Relaxed structures from a DFT study of SiH3 adsorbed on Ni/Si-terminated NiSi(111) precovered with 6.9 Cl per nm²

They can include metastable forms and reference structures, such as a clean host or a free molecule. Learned potentials proposed many of the starting structures, and made any amorphous part.

A slab (Cl8H3Ni42Si49), relaxed in rev-vdW-DF2 with the first 51 atoms held:
102
Lattice="12.2077 0 0 -3.6401 9.4845 0 0 0 25" pbc="T T F"
Si 10.925 0.632 6
Si 5.643 3.794 6
Si 0.36 6.955 6
Ni 10.224 2.833 6.214
Ni 4.942 5.995 6.214
Ni -0.341 9.156 6.214
Si 5.426 0.475 6.349
Si 0.144 3.637 6.349
Si 7.069 6.798 6.349
Si 1.746 1.488 6.425
Si 8.671 4.65 6.425
Si 3.389 7.811 6.425
Ni 3.874 2.291 6.56
Ni -1.409 5.453 6.56
Ni 5.516 8.614 6.56
Si 8.455 1.331 6.774
Si 3.172 4.492 6.774
Si -2.11 7.654 6.774
Ni 6.365 2.25 7.511
Ni 1.083 5.412 7.511
Ni 8.008 8.573 7.511
Ni -0.119 1.743 7.78
Ni 6.806 4.905 7.78
Ni 1.523 8.066 7.78
Si 9.998 2.662 8.517
Si 4.716 5.824 8.517
Si -0.567 8.985 8.517
Ni 2.372 1.702 8.731
Ni 9.297 4.863 8.731
Ni 4.015 8.025 8.731
Si 6.102 0.357 8.942
Si 4.499 2.505 8.866
Si 0.82 3.518 8.942
Si -0.783 5.667 8.866
Si 7.745 6.68 8.942
Si 6.142 8.828 8.866
Ni 8.229 1.16 9.077
Ni 2.947 4.321 9.077
Ni -2.336 7.483 9.077
Si 0.603 0.2 9.291
Si 7.528 3.361 9.291
Si 2.246 6.522 9.291
Ni 10.721 1.119 10.028
Ni 5.438 4.28 10.028
Ni 0.156 7.441 10.028
Ni 4.236 0.612 10.296
Ni -1.046 3.773 10.296
Ni 5.879 6.934 10.296
Si 2.147 1.531 11.033
Si 9.072 4.692 11.033
Si 3.789 7.854 11.033
Ni 1.436 3.754 11.199
Ni 8.375 6.932 11.211
Ni 6.703 0.586 11.261
Si 8.845 1.392 11.415
Si 5.149 2.399 11.4
Si 3.567 4.54 11.395
Si -0.126 5.561 11.423
Si -1.703 7.728 11.413
Si 6.793 8.727 11.403
Ni 0.385 0.054 11.571
Ni 7.313 3.212 11.579
Ni 2.031 6.359 11.564
Si -0.317 2.254 11.773
Si 6.633 5.412 11.752
Si 1.285 8.553 11.829
Ni 4.447 6.26 12.706
Ni 3.274 2.649 12.831
Ni 9.691 3.113 12.774
Ni -1.988 5.796 12.837
Ni -0.887 9.452 12.784
Ni 4.926 8.951 12.852
Si 1.286 3.558 13.547
Si 8.227 6.684 13.549
Si 6.543 0.312 13.605
Ni 5.742 2.486 13.568
Ni 0.467 5.732 13.604
Ni 7.377 8.846 13.57
Ni -0.509 1.919 13.922
Ni 6.465 5.042 13.899
Si 2.565 6.486 13.904
Si 0.864 0.054 13.999
Si 7.805 3.139 14.015
Si 4.293 4.274 14.094
Ni 1.069 8.295 14.051
Si 9.525 1.11 14.162
Si 5.856 7.292 14.247
Si -1.104 7.444 14.165
Si 4.126 1.073 14.314
Si -1.078 4.173 14.274
H 0.913 8.349 15.672
Cl 0.574 1.131 15.897
Cl 7.572 4.242 15.898
Si 2.159 7.405 16.005
Cl 3.818 4.444 16.145
Cl 9.108 1.147 16.233
Cl -1.688 7.48 16.207
Cl -1.216 4.198 16.346
Cl 5.757 7.3 16.324
Cl 3.871 1.245 16.375
H 3.125 8.308 16.681
H 1.482 6.448 16.921

A slab (Cl8H3Ni42Si49), relaxed in rev-vdW-DF2 with the first 51 atoms held:
102
Lattice="12.2077 0 0 -3.6401 9.4845 0 0 0 25" pbc="T T F"
Si 10.925 0.632 6
Si 5.643 3.794 6
Si 0.36 6.955 6
Ni 10.224 2.833 6.214
Ni 4.942 5.995 6.214
Ni -0.341 9.156 6.214
Si 5.426 0.475 6.349
Si 0.144 3.637 6.349
Si 7.069 6.798 6.349
Si 1.746 1.488 6.425
Si 8.671 4.65 6.425
Si 3.389 7.811 6.425
Ni 3.874 2.291 6.56
Ni -1.409 5.453 6.56
Ni 5.516 8.614 6.56
Si 8.455 1.331 6.774
Si 3.172 4.492 6.774
Si -2.11 7.654 6.774
Ni 6.365 2.25 7.511
Ni 1.083 5.412 7.511
Ni 8.008 8.573 7.511
Ni -0.119 1.743 7.78
Ni 6.806 4.905 7.78
Ni 1.523 8.066 7.78
Si 9.998 2.662 8.517
Si 4.716 5.824 8.517
Si -0.567 8.985 8.517
Ni 2.372 1.702 8.731
Ni 9.297 4.863 8.731
Ni 4.015 8.025 8.731
Si 6.102 0.357 8.942
Si 4.499 2.505 8.866
Si 0.82 3.518 8.942
Si -0.783 5.667 8.866
Si 7.745 6.68 8.942
Si 6.142 8.828 8.866
Ni 8.229 1.16 9.077
Ni 2.947 4.321 9.077
Ni -2.336 7.483 9.077
Si 0.603 0.2 9.291
Si 7.528 3.361 9.291
Si 2.246 6.522 9.291
Ni 10.721 1.119 10.028
Ni 5.438 4.28 10.028
Ni 0.156 7.441 10.028
Ni 4.236 0.612 10.296
Ni -1.046 3.773 10.296
Ni 5.879 6.934 10.296
Si 2.147 1.531 11.033
Si 9.072 4.692 11.033
Si 3.789 7.854 11.033
Ni 6.717 0.596 11.245
Ni 1.437 3.757 11.209
Ni 8.37 6.927 11.217
Si 8.854 1.392 11.417
Si 5.148 2.4 11.41
Si 3.565 4.539 11.417
Si -0.124 5.555 11.444
Si -1.702 7.711 11.42
Si 6.795 8.725 11.406
Ni 0.39 0.044 11.571
Ni 7.311 3.209 11.584
Ni 2.029 6.356 11.563
Si -0.316 2.248 11.771
Si 6.62 5.41 11.761
Si 1.307 8.559 11.752
Ni 9.691 3.11 12.778
Ni 4.418 6.254 12.767
Ni -0.874 9.424 12.782
Ni 3.281 2.613 12.85
Ni -1.976 5.8 12.864
Ni 4.933 8.945 12.856
Si 6.536 0.262 13.582
Ni 5.744 2.44 13.584
Si 1.288 3.527 13.551
Ni 0.489 5.707 13.643
Si 8.22 6.661 13.553
Ni 7.385 8.829 13.578
Ni -0.506 1.91 13.92
Ni 6.448 5.027 13.908
Ni 1.101 8.23 13.945
Si 0.873 0.055 13.996
Si 7.801 3.134 14.013
Si 2.553 6.503 13.975
Si 4.284 4.23 14.117
Si 9.534 1.1 14.166
Si -1.043 7.445 14.2
Si 4.158 0.976 14.325
Si -1.08 4.163 14.284
Si 5.853 7.289 14.265
H 3.006 6.735 15.645
Cl 0.603 1.152 15.891
Cl 7.558 4.249 15.896
Si 1.96 7.944 15.992
Cl 9.122 1.159 16.236
Cl 3.79 4.319 16.168
Cl -1.696 7.507 16.212
Cl 5.673 7.305 16.338
Cl 3.925 1.065 16.414
Cl -1.222 4.202 16.355
H 2.97 8.896 16.538
H 1.194 7.24 17.059

A slab (Cl8H3Ni42Si49), relaxed in rev-vdW-DF2 with the first 51 atoms held:
102
Lattice="12.2077 0 0 -3.6401 9.4845 0 0 0 25" pbc="T T F"
Si 10.925 0.632 6
Si 5.643 3.794 6
Si 0.36 6.955 6
Ni 10.224 2.833 6.214
Ni 4.942 5.995 6.214
Ni -0.341 9.156 6.214
Si 5.426 0.475 6.349
Si 0.144 3.637 6.349
Si 7.069 6.798 6.349
Si 1.746 1.488 6.425
Si 8.671 4.65 6.425
Si 3.389 7.811 6.425
Ni 3.874 2.291 6.56
Ni -1.409 5.453 6.56
Ni 5.516 8.614 6.56
Si 8.455 1.331 6.774
Si 3.172 4.492 6.774
Si -2.11 7.654 6.774
Ni 6.365 2.25 7.511
Ni 1.083 5.412 7.511
Ni 8.008 8.573 7.511
Ni -0.119 1.743 7.78
Ni 6.806 4.905 7.78
Ni 1.523 8.066 7.78
Si 9.998 2.662 8.517
Si 4.716 5.824 8.517
Si -0.567 8.985 8.517
Ni 2.372 1.702 8.731
Ni 9.297 4.863 8.731
Ni 4.015 8.025 8.731
Si 6.102 0.357 8.942
Si 4.499 2.505 8.866
Si 0.82 3.518 8.942
Si -0.783 5.667 8.866
Si 7.745 6.68 8.942
Si 6.142 8.828 8.866
Ni 8.229 1.16 9.077
Ni 2.947 4.321 9.077
Ni -2.336 7.483 9.077
Si 0.603 0.2 9.291
Si 7.528 3.361 9.291
Si 2.246 6.522 9.291
Ni 10.721 1.119 10.028
Ni 5.438 4.28 10.028
Ni 0.156 7.441 10.028
Ni 4.236 0.612 10.296
Ni -1.046 3.773 10.296
Ni 5.879 6.934 10.296
Si 2.147 1.531 11.033
Si 9.072 4.692 11.033
Si 3.789 7.854 11.033
Ni 6.721 0.6 11.226
Ni 1.438 3.763 11.227
Ni 8.365 6.925 11.213
Si 8.857 1.382 11.432
Si 5.152 2.403 11.402
Si 3.567 4.547 11.406
Si -0.132 5.566 11.398
Si -1.714 7.714 11.409
Si 6.796 8.725 11.414
Ni 0.386 0.053 11.578
Ni 7.309 3.222 11.594
Ni 2.03 6.379 11.583
Si -0.321 2.244 11.77
Si 6.607 5.41 11.755
Si 1.317 8.567 11.767
Ni 9.71 3.118 12.716
Ni 4.425 6.259 12.744
Ni 3.294 2.617 12.843
Ni -1.993 5.786 12.839
Ni 4.933 8.95 12.843
Ni -0.864 9.42 12.767
Si 6.58 0.332 13.568
Ni 5.731 2.491 13.571
Si 1.298 3.493 13.569
Ni 0.45 5.653 13.565
Si 8.236 6.7 13.554
Ni 7.375 8.847 13.592
Ni -0.486 1.873 13.915
Ni 6.469 5.013 13.893
Ni 1.178 8.173 13.912
Si 7.829 3.033 14.011
Si 2.534 6.234 13.998
Si -2.749 9.474 14.005
Si -1.031 7.419 14.15
Si 9.501 1.133 14.233
Si 4.254 4.258 14.163
Si 5.856 7.276 14.235
Si 4.207 0.953 14.268
Si -1.085 4.117 14.251
Cl 7.581 4.301 15.825
Cl 0.693 1.054 15.909
Cl 2.29 7.351 15.875
Cl 3.885 4.277 16.239
Cl -1.433 7.452 16.218
Cl 4.083 0.957 16.338
Cl -1.207 4.138 16.329
Cl 5.696 7.265 16.311
Si 9.038 1.054 16.595
H 7.752 0.305 16.733
H 8.867 2.408 17.175
H 10.162 0.379 17.298
